compound  symmetry  method  number of 5d electrons per platinum atom in filled states  occupied Pt 5d band centre relative to EF [eV]  number of 2p electrons per oxygen atom in filled states  occupied O 2p band centre relative to EF [eV]
MgPtO2  #65  r2SCAN  8.3  -2.82  5.2  -3.79